Calculations on orthorhombic SrZrO₃(010) on a WN(101̄0) substrate with r²SCAN+rVV10 (remark: this method missed its lab check) yield an out-of-plane high-frequency dielectric constant of the film of 4.25.

With r²SCAN+rVV10, we obtain for hexagonal BN(0001) on a cubic NbN(100) substrate (remark: this method missed its lab check) an out-of-plane high-frequency dielectric constant of the film of 2.74.

With r²SCAN+rVV10, we obtain for rhombohedral Al₂O₃(011̄2) on a NiSi(001) substrate (remark: this method missed its lab check) an out-of-plane high-frequency dielectric constant of the film of 3.11.

With r²SCAN+rVV10, we obtain for orthorhombic SrZrO₃(010) on a Fe(100) substrate (remark: this method missed its lab check) an out-of-plane high-frequency dielectric constant of the film of 4.25.

Calculations on tetragonal HfO₂(101) on an Ir(111) substrate with r²SCAN+rVV10 (remark: this method missed its lab check) yield an out-of-plane high-frequency dielectric constant of the film of 4.77.

Calculations on R-3c Ga2O3(0001) on monolayer WSe2 with r²SCAN+rVV10 (remark: this method missed its lab check) yield an out-of-plane high-frequency dielectric constant of the film of 3.94.

With r²SCAN+rVV10, we obtain for SrF₂(111) on a TiN(100) substrate (remark: this method missed its lab check) an out-of-plane high-frequency dielectric constant of the film of 2.18.

Calculations on epitaxial HfO₂ on a Si(001) substrate, with 6 added O atoms with r²SCAN+rVV10 (remark: not checked against measurements) yield an out-of-plane high-frequency dielectric constant of the film of 4.52.

Calculations on P21/c ZrO2(110) on P63/mmc Ti(10-10), which rearranged with r²SCAN+rVV10 (remark: this method missed its lab check) yield an out-of-plane high-frequency dielectric constant of the film of 5.01.

Calculations on trigonal La₂O₃(0001) on a Ni(111) substrate with r²SCAN+rVV10 (remark: this method missed its lab check) yield an out-of-plane high-frequency dielectric constant of the film of 4.42.

Calculations on epitaxial Sr₀.₂₅Ba₀.₇₅O on a Si(001) substrate, with 0 added O atoms with r²SCAN+rVV10 (remark: not checked against measurements) yield an out-of-plane high-frequency dielectric constant of the film of 3.89.

Calculations on Pca21 ZrO2(100) on Im-3m Nb(100) with r²SCAN+rVV10 (remark: this method missed its lab check) yield an out-of-plane high-frequency dielectric constant of the film of 4.90.

With r²SCAN+rVV10, we obtain for ScAl₃N₄(010) on an Al(111) substrate (remark: this method missed its lab check) an out-of-plane high-frequency dielectric constant of the film of 4.81.

With r²SCAN+rVV10, we obtain for rhombohedral Al₂O₃(011̄2) on a Mo(100) substrate (remark: this method missed its lab check) an out-of-plane high-frequency dielectric constant of the film of 3.11.

With r²SCAN+rVV10, we obtain for Si₂N₂O(010) on a Nb(100) substrate (remark: this method missed its lab check) an out-of-plane high-frequency dielectric constant of the film of 3.27.

With r²SCAN+rVV10, we obtain for cubic BN(110) on a 1L SnS₂ substrate (remark: this method missed its lab check) an out-of-plane high-frequency dielectric constant of the film of 4.47.